DFT results

Formula; Symmetry; System; Method; Density of states within about 0.2 eV of the Fermi level [states/eV per atom]
GaHg; P213; +2% uniaxial strain along [001]; MS2; 0.416